{"formula": "BN", "sg": "F-43m", "case": "Co on B's site, charge 0, spin 1, about Cs symmetry, nucleus: B with 4 N at 1.53 to 1.58 Å, 2.6 Å from the atom with the most spin, mean of 2 alike", "xc": "HSE", "remark": "in a test radical the isotropic part was over 25% off the all-electron value", "boron-11 hyperfine tensor eigenvalue closest to zero [MHz]": 0.08, "middle ¹¹B hyperfine tensor eigenvalue (ordered by magnitude) [MHz]": 0.53, "principal ¹¹B hyperfine coupling constant with the largest absolute value [MHz]": 4.22, "core-polarization contribution to the ¹¹B isotropic hyperfine coupling constant [MHz]": 0.02}